## [Cd(H2O2)(OH)2(H2O)3](aq), octahedral, singlet, ligand bound by 1 OH, protonated at O and coordinated O; ligand, in any protonation state: peroxide
ωB97M-V/SMD//B3LYP-D4 with 12 explicit outer waters results
remark: a species often fell apart among outer waters
combined IAO charge of all outer-sphere H2O molecules: 0.04 e

## C dangling bond (backed by three Si) with added OH near the interface of SiO2 on the polar faces of 4H-SiC, 0.9 Å into the 4H-SiC from interface 2, the C face, (000-1), of 4H-SiC against SiO2
HSE results
remark: one site in one model; shallow levels aren't counted; a lower structure may be missing
energetically favoured defect charge q throughout the energy gap of 4H-SiC: 0.00 e

## Si(100)-(2×1), with one H on each dimer atom, reaction MoO2Br2 → MoO2Br* + Br* (opening one of the surface's Si-Si bonds), 1.18 nm² cell
r²SCAN+rVV10 results
dTS(Mo–Si) of the bond formed in the reaction: 2.81 Å
dTS(Br–Si) of the bond formed in the reaction: 2.48 Å
dTS(Mo–Br) of the bond cleaved in the reaction: 2.72 Å
Si-Si distance at the transition state, for a bond that the reaction breaks: 2.79 Å
minimum possible magnitude of the transition state's imaginary frequency: 130 1/cm

## P21/c HfO2 with 6.25% of the cations replaced by Gd, charge-balanced by O vacancies at 1.56% site concentration, clamped to the polar phase's (001) plane at +3% biaxial strain, in its own lowest orientation, one quasi-random Hf30Gd2O63 cell
r²SCAN+rVV10 results
remark: not checked against measurements; 4f levels left out
calculated E_gap (counting any defect levels): 4.32 eV

## neutral He atom interacting with a neutral Al atom in vacuum, lowest electronic state found, relative to the separate atoms
scalar-relativistic MP2 results
remark: not checked against measurements
interatomic potential at 0.05 Å: 5440.9 eV
interatomic potential at 0.07 Å: 3502.7 eV
interatomic potential at 0.1 Å: 2114.3 eV
interatomic potential at 0.125 Å: 1497.1 eV
interatomic potential at 0.15 Å: 1105.5 eV
interatomic potential at 0.2 Å: 658.6 eV

## Nb (space group Im-3m, #229), copper substitutional
GGA-PBEsol results
remark: this method missed its lab check
V_rel: -5.7 Å³

## dried a-SiO2 with strained, exposed Si sites and 1.4 free OH/nm², reaction O-H* + Hf(NMe2)4 → O-Hf(NMe2)3* + HNMe2 (Hf(NMe2)4 = tetrakis(dimethylamido)hafnium) at a full inhibitor layer of butanethiol (bound by BuSH → C4H9S* + H*; 0.7 per nm²), 1.45 nm² cell
r²SCAN+rVV10 results
remark: not checked against measurements; one patch of a glass that a learned potential made; the slab has a lower form
ΔE_rxn (separated reactants → adsorbed products): -2.26 eV
reaction energy including product desorption, relative to the separated reactants: -1.57 eV

## a Si dangling bond (backed by three N) near the interface of Si3N4 on the polar faces of Al0.25Ga0.75N, 5.1 Å into the amorphous Si3N4 from interface 2, the N face, (000-1), of Al0.25Ga0.75N against Si3N4, total charge 0, reaction: Si• + H2 → Si-H + H
r²SCAN results
remark: one path at one site in one model; not checked against measurements
ETS − EIS: 0.40 eV
reverse activation energy: 0.12 eV
reaction energy ΔEr (EFS − EIS): 0.29 eV

## 180° domain wall on (010) in ferroelectric orthorhombic Pca2_1 HfO2 with La substituted for Hf at the wall, with the tetragonal pattern kept and the polar layers in register, at -1% biaxial strain across the polar axis, charge -1, defect at (0, 0, 0) of the non-polar parent's cell, one defect per 53 Å² of wall, wall moving with oxygen staying in its cation tetrahedron
r²SCAN on r²SCAN+rVV10 geometries results
remark: not checked against measurements
Eb of the pristine domain wall (same wall area): 0.235 eV

## C (space group Fd-3m, #227), fluorine substitutional, charge -2, spin 1/2, about Cs symmetry, nucleus: C with 4 C at 1.52 to 1.55 Å, 2.31 Å from the atom with the most spin
r²SCAN on HSE06 geometries results
integrated spin magnetization in the atom's Voronoi volume: 0.039 electrons

## gas-phase dissociative ionization e⁻ + SiPh(OMe)3 → SiPh(OMe)2 + OCH3⁺ (rearranged) + 2 e⁻
B2GP-PLYP-D3(BJ)//ωB97X-D3(BJ) results
remark: not checked against measurements
thermodynamic threshold (T = 0 K): 12.42 eV

## H-covered 4H-SiC(0001) with bilayer steps, band of the C-H stretch of CH bonded to three Si (2 modes per cell) at the reacting site before the step H* + H* → H2(g) (at two neighbouring atoms of a step's edge (C-H and C-H); with very narrow terraces), 2.6 nm² cell
GGA-PBEsol results
bond length averaged over the stretching bonds: 1.110 Å

## iron-doped Hf0.5Zr0.5O2, antipolar orthorhombic phase (Pbca), 6.25% of cation sites doped, 1.56% of oxygen sites vacant as compensation, stress-free, one quasi-random Hf15Zr15Fe2O63 cell
GGA-PBEsol results
remark: not checked against measurements
pseudocubic lattice parameter, shortest axis: 5.001 Å
intermediate pseudo-cubic cell parameter: 5.062 Å
pseudocubic long-axis length: 5.215 Å

## TiI4* → TiI3* + I* on Si-terminated TiSi(210) (b < c < a)
optB88-vdW//rev-vdW-DF2 results
remark: this method puts whole depositions too far uphill
ΔE_rxn (species adsorbed separately): -0.19 eV

## amorphous InGaZnO4, O atom (bonded to 1 Ga and 3 Zn; 2.87 Å from the defect) at an O vacancy holding two H (charge +2; as one H on metal and a hydroxyl; the missing O was bonded to 3 In and 1 Zn; nearest metals Zn at 1.7 Å, In at 2.2 Å, In at 2.3 Å, In at 2.5 Å and Zn at 3.0 Å)
r²SCAN results
remark: not checked against measurements; a learned potential made the glass; without the cell's charged background, about 0.2 eV higher per unit of positive charge; with the core hole its sign may differ
initial-state O 1s binding energy relative to the average for oxygen in the defect-free film: 0.81 eV
O 1s BE shift (initial state only, same atom, defective minus pristine): 0.03 eV

## single yttrium atom on free-standing graphene with a triple vacancy, where it lands
r²SCAN+rVV10 results
remark: this method missed its lab check
vertical distance from the sheet midplane: 0.99 Å

## Sc-for-Al and O-for-N co-substitution pair at the (10-10) 180° domain wall of wurtzite-structure AlN, the zigzag inversion boundary IDB*, charge +1, defect at (0.333, 0.667, 0) and (-0.333, 0.333, 0) of the non-polar parent's cell, one defect per 93 Å² of wall, wall moving held flat
PBEsol on r²SCAN+rVV10 geometries results
remark: not checked against measurements; uncorrected for its images' field, which can attract the wall
overall energy barrier for the domain wall to pass the defect, easier direction: 3.074 eV
ΔE_barrier for the DW to pass the defect, overall, harder direction: 3.104 eV

## SiH3SiH2 adsorbed on Si-terminated ZrSi2(021) (axes c < a < b)
r²SCAN+rVV10//rev-vdW-DF2 results
remark: the same calculation in rev-vdW-DF2 missed its lab check
energy of formation from SiH4(g) and H2(g): -1.31 eV

## polar orthorhombic (Pca21) Hf0.5Zr0.5O2 with Ga on 12.5% of the cation sites and compensating vacancies on 3.12% of the O sites, (111) film at +2% biaxial strain, one quasi-random Hf14Zr14Ga4O62 cell, single domain, axis 1 the long one and 3 along the polarization as counted from fluorite
r²SCAN results
remark: not checked against measurements; the polar phase is strongly distorted
piezoelectric stress coefficient e33: -1.68 C m⁻²
piezoelectric stress coefficient e31: -2.18 C m⁻²
piezoelectric stress coefficient e32: -1.65 C m⁻²
piezoelectric stress coefficient e15: -0.27 C m⁻²
piezoelectric stress coefficient e24: 0.80 C m⁻²

## gas-phase reaction AsH2(iBu) → AsH3 + Me2C=CH2
r²SCAN-D4//PBE0-D3(BJ) results
remark: not checked against measurements
enthalpy of activation, ΔH‡, at T = 298 K for one step: 232.7 kJ/mol

## symmetric [1-100] tilt GB on the (11-27) plane in hcp Ru
GGA-PBEsol results
remark: the same calculation in r2SCAN missed its lab check
GB energy: 2.298 J/m^2

## gaseous MoH2F3⁺, triplet, rearranged, cation of: trifluorodihydridomolybdenum
ωB97M-V//ωB97X-D3(BJ) results
remark: the singlet is spin-contaminated, so the true gap is probably about twice this
ΔE_elec(singlet − triplet): 0.33 eV

## AuAl2 (space group Fm-3m, #225), fluorite-type structure, in tension along [110], other stresses relaxed
r²SCAN results
remark: not checked against measurements
nominal tensile strain at the stress maximum: 17.5 %

## the reaction cyclo[CH(SiI)CHCHCHCH]* → (Cp)* + SiI* on Ni/Si-terminated NiSi(111)
rev-vdW-DF2 results
remark: this method missed its lab check; the barrier may be too low, as DFT didn't follow the whole path
barrier height from the adsorbed reactant to the transition state: 0.59 eV